Computed values

Ag2 Be1 Si1 Te4 (I-4) | HSE06 | theoretical band gap: 1.72 eV
La3YO8 (Cm) | HSE06+BSE (remark: doubtful) | electron–hole binding energy of the lowest direct excitonic state: 1.476 eV | E_opt (first bright exciton): 3.507 eV | refractive index at λ = 589 nm from the Bethe–Salpeter equation: 2.010
Au6 O6 Te1 (R-3) | PBEsol (remark: without LO-TO splitting) | ω_max(Γ): 532 1/cm
S2 Se4 Te1 Zn7 (Cm) | optB86b-vdW+U | theoretical Eg (direct): 1.058 eV
ordered Mg₁.₅Cd₀.₅Cu (P4/mmm) | SOGGA11 | theoretical band gap: 0.00 eV
Mg1 O6 Zn5 (P-3m1) | r2SCAN+D3(BJ)-ATM | minimum optical phonon frequency ω_min at the Γ point (imaginary modes negative): 69.54 1/cm | direction-averaged optical dielectric constant: 4.377 | polarization-averaged long-wavelength refractive index: 2.092
ordered Ba₀.₅Sr₀.₅AgP (P-3m1), -3.6% biaxial strain in (0001), no Poisson relaxation | N12 | minimum optical phonon frequency ω_min at the Γ point (imaginary modes negative): 91.68 1/cm
Cr1 Rh2 (P6₃/mmc) | vdW-DF2 | atomic volume: 14.5 A^3/atom
zinc tin phosphide (ZnSnP₂) (P-4m2), (001) plane strained biaxially by -0.8% | LDA (VWN) | theoretical band gap: 0.42 eV [lab value: ZnSnP2 (chalcopyrite, I-42d): band gap 1.45 eV (300 K, direct, undoped)]
ordered In₀.₅Al₀.₅Ag₃ (P-6m2) | MACE-MPA-0 (machine-learned potential) | elastic constant C44: 23.76 GPa | Poisson's ratio (Hill): 0.362 | longitudinal sound velocity vl (polycrystalline): 3.509 km/s | transverse elastic wave velocity in the polycrystal: 1.632 km/s | elastic-constant Debye temperature TD: 208.5 K
Ca1 Ga1 H5 (P2₁) | HSE06 | atomic volume: 10.7 A^3/atom
La4 Se3 Sn1 (I4/mmm) | rev-vdW-DF2 | electronic density of states near the Fermi level (within about 0.4 eV): 0.415 states/eV per atom
Al3 Rh1 Ru2 (P4/mmm) | r2SCAN | heat of formation: -0.89 eV/atom
Al1 B1 Ga1 In1 P4 (Pm), uniaxial [001] strain of -2.4% | PBEsol | minimum optical phonon frequency ω_min at the Γ point (imaginary modes negative): 58.10 1/cm
BeHgMnSe3 (Imm2) | r2SCAN (remark: not the ground state) | net magnetization: 0.83 μ_B/atom
Pt8 Ta1 (I4/mmm) | EAM (force field) (remark: without LO-TO splitting) | ω_max(Γ): 145 1/cm